Calculations on a neutral Mn atom interacting with a neutral Sn atom in vacuum (most stable electronic state found, E = 0 for the dissociated atoms) with scalar-relativistic PBE0 (remark: not checked against measurements) yield a V(r = 0.3 Å) of 7987.7 eV, a V(r = 0.35 Å) of 5384.2 eV, a V(r = 0.4 Å) of 3765.2 eV, a V(r = 0.45 Å) of 2722.5 eV, a V(r = 0.5 Å) of 1998.5 eV and a V(r = 0.6 Å) of 1070.2 eV.